First-principles data

compound & symmetry & system & experiment & theory & enthalpy of formation [eV/atom] \\
\hline
NaFeAlF7 & Imma & - & - & r2SCAN+U & -3.20 \\
cubic SnLa & Fm-3m & - & - & GGA-PBE & -0.57 \\
tetragonal AgCsSe & P4/nmm & - & - & HSEsol & -0.77 \\
orthorhombic NiTm2Ge3 & Fmmm & - & - & GGA-PBE & -0.70 \\
orthorhombic CaB2O4 & Aea2 & - & CaB2O4 (orthorhombic): formation enthalpy = -2077 kJ/mol (298 K) & r²SCAN & -2.91 \\
trigonal Cr3TeCl7 & P3m1 & - & - & r2SCAN+rVV10 & -1.41 \\
cubic Ti5O8 & F-43m & - & - & r²SCAN & -3.08 \\
CdZn2V6O12 & I-4 & - & - & r2SCAN+U & -2.29 \\
trigonal CoLiCs2F6 & P-3m1 & - & - & r2SCAN+rVV10 & -2.85 \\
NaSrAgC4 & I4mm & - & - & r²SCAN & 0.22 \\
monoclinic Tm2Si2O7 & C2/m & - & - & r²SCAN & -3.55 \\
monoclinic MgHo2O4 & C2/m & - & - & r²SCAN & -3.52 \\
triclinic Ti2K2F9 & P1 & - & - & r2SCAN+U & -3.51 \\
orthorhombic PdLuP & Pnma & - & - & r²SCAN & -1.34 \\
orthorhombic CdLi2GeSe4 & Pmn2_1 & - & - & HSEsol & -0.87 \\
monoclinic CaSr2Br6 & P2_1/c & - & - & r2SCAN+rVV10 & -2.37 \\
monoclinic Mn4NBr5 & C2/m & - & - & r2SCAN+U+rVV10 & -0.96 \\
orthorhombic PtRb2Se2 & Immm & - & - & GGA-PBE & -0.90 \\
hexagonal Al3Ir & P6_3/mmc & - & - & r²SCAN & -0.74 \\
tetragonal MnRb2BrCl4 & P4/mmm & - & - & r2SCAN+U+rVV10 & -1.72 \\
orthorhombic ZnLu2PbO5 & Imm2 & - & - & r2SCANh & -2.72 \\
orthorhombic MnLi2O2 & Immm & - & - & r2SCAN+rVV10 & -1.89 \\
tetragonal CdPb3O4Br2 & I-4m2 & - & - & r2SCAN+rVV10 & -1.06 \\
theta-TaN & P-6m2 & nonmagnetic calculation & TaN (phase not stated): formation enthalpy = -59 kcal/mol (298 K) & r²SCAN & -1.34 \\